PbGe(BO3)2 (space group R-3, #148) / DFT (PBEsol) / total magnetic moment per atom: 0.00 μ_B/atom
GaAs, doped with 10^19.55 cm⁻³ Zn, grown at 1000 °C with anion share 0.6 / HSE (33% exact exchange) defect energies in mass action / log10 of the hole concentration in cm⁻³: 19.55 / log10 dopant solubility [cm^-3]: 20.30 / dopant chemical potential relative to saturation: -0.405 eV